- hexagonal boron nitride, nitrogen-on-boron antisite, at the measured lattice, charge -1, spin 1/2, about Cs symmetry, nucleus: B with 3 N at 1.38 to 1.48 Å, 2.84 Å from the atom with the most spin, mean of 2 alike: r2SCAN on HSE06 geometries (remark: a lower, rearranged state exists) boron-11 quadrupole coupling constant (QCC) 3.65 MHz, integrated spin magnetization in the atom's Voronoi volume 0.017 electrons